Compound & Space group & Case & Method & Remark & Result & measured \\
\hline
GeO2 & I-4m2, #119 & - & PBE+D3(BJ) & - & calculated band gap 3.57 eV & GeO2 (amorphous): optical gap 5.63 eV \\
Rb6GaAlO6 & Cm & - & MACE-MPA-0 (machine-learned potential) & - & shear modulus (VRH average) 11.74 GPa; Young's modulus (Voigt–Reuss–Hill average) 31.42 GPa & - \\
PbSiGe2 & R3m, #160 & - & PBE & - & compression modulus 48 GPa & - \\
Pb2SbNbTe6 & P-3m1, #164 & - & HSE06 & - & calculated band gap 0.00 eV & - \\
ZrTiSe4 & P2/m & - & r2SCAN+D3(BJ) & - & min. Zr–1NN distance 2.668 Å; maximum distance from Zr to its first-shell neighbors 2.668 Å & - \\
LaYTa2O8 & C2, #5 & - & PBE & - & calculated direct band gap 4.114 eV & - \\
MnMg & Pm-3m, #221 & - & r2SCAN+rVV10 & not the ground state & largest local magnetic moment (spin contribution) 4.050 μB & - \\
GaAlTe3 & Imma & - & r2SCAN+rVV10 & - & electronic DOS in a window of about ±0.2 eV centered on the Fermi energy 0.262 states/eV per atom & - \\
Ca2HfSnO6 & Fm-3m & - & PBE & - & E_form -2.66 eV/atom & - \\
InGaAs2 & P3m1 & - & PET-MAD-S 1.6 (machine-learned potential) & without LO-TO splitting & top zone-centre optical mode 242 cm-1 & - \\
As & - & 2D form & MS2 & - & IP 4.06 eV & - \\
GeSiO4 & Cmmm, #65 & - & LDA & - & calculated band gap 2.69 eV & - \\
Fe3CoNi3 & Cm, #8 & - & PET-OMat-S (machine-learned potential) & - & shear modulus (VRH average) 64.16 GPa; Young's modulus (Voigt–Reuss–Hill average) 169.2 GPa; Poisson's ratio (Hill) 0.319; longitudinal acoustic velocity (polycrystalline average) 5.314 km/s; S-wave velocity of the polycrystalline material 2.741 km/s; Debye temperature derived from elastic moduli 408.6 K & - \\
CsPbBr2Cl & P4/mmm, #123 & (100) plane strained biaxially by +1.6%, remaining dimensions unchanged & r2SCAN & - & average nearest-neighbour interatomic distance 3.178 Å; min. Cl–1NN distance 2.875 Å; maximum distance from Cl to its first-shell neighbors 2.875 Å & - \\
Mg4CuSe5 & I4/mmm & +0.75% biaxial strain in the (001) plane & PBEsol & - & electronic DOS in a window of about ±0.2 eV centered on the Fermi energy 0.323 states/eV per atom; E(ε) − E(0) 0.965 meV/atom; half-trace of the in-plane stress tensor (compression negative) 1.016 GPa & - \\
Na2Be3S4 & P-6m2, #187 & (0001) plane strained biaxially by +2.4%, remaining dimensions unchanged & PBE & doubtful & hole effective mass mh* harmonically averaged over directions 0.801 mₑ & - \\